## Y3BiO6 (R-3), (0001) face
r²SCAN results
remark: with the H2O split
adsorption energy (E_ads) of H2O: -0.74 eV

## CeTh7O16 (Fm-3m), (111) face
r²SCAN results
remark: with the H2O split
adsorption energy (E_ads) of H2O: -0.81 eV